First-principles data

At the the study of adsorption in HSE06 (starting from r2SCAN+rVV10's structures) level, a (110)-oriented surface of TlIn$_{7}$P$_{8}$ (F$\bar{4}$3m) shows a hybrid-DFT (HSE06) adsorption energy for *S of -0.03 eV.